Computed values

amorphous InZnO_x (In/Zn = 1/1), In atom (bonded to 4 O; 3.73 Å from the defect) at interstitial H (charge -1; as H on metal; nearest metals In at 1.8 Å, In at 2.7 Å, Zn at 2.9 Å, In at 2.9 Å and Zn at 3.5 Å)
functional: LAK on r²SCAN geometries
remark: such values missed their lab check, which had only other elements; a learned potential made the glass; the structure isn't a minimum in HSE06; usually not the lowest form at this charge
¹¹⁵In NQCC (C_Q): 306 MHz

amorphous SiOCN with 11% H (modelled as Si40O40N18C10H14), reaction Si-O + HBr → Si-Br + H-O of one molecule with one Si-O bond, at one 1.64 Å bond picked as typical, with the attacked Si bonded to 2 O and 2 C, and the leaving O to 2 Si at an angle of 120° to the bond
functional: transition-state theory on r²SCAN+rVV10
remark: not checked against measurements; the glass is a bond-switching model; rough, as the saddle's unstable mode wasn't resolved; a higher saddle may lie on the way; no tunnelling or back reaction
lg A at 900 °C (prefactor A in s⁻¹, incl. ZPVE contribution): 12.0

Ti3SiC2 (space group P6_3/mmc), O_i, energetically most favorable site, gaseous O2 as the O reservoir
functional: PBEsol on rescaled r²SCAN geometries
remark: not checked against measurements; the lowest interstitial has a host atom off its site, which may take a high barrier to reach
solution energy without ZPE correction: -2.67 eV
solution energy with zero-point vibrational energy (ZPVE) evaluated at the r2SCAN level: -2.65 eV

zinc-blende ZnSe (space group F-43m), (V_Se + In_Zn) complex, lowest-energy configuration for each charge state
functional: r²SCAN
remark: not checked against measurements
charge-state transition level (+1/-1) referenced to the VBM: 1.60 eV
dε(+1/-1)/dP, referenced to the VBM: -68 meV/GPa
d[E_C − ε(+1/-1)]/dP: 133 meV/GPa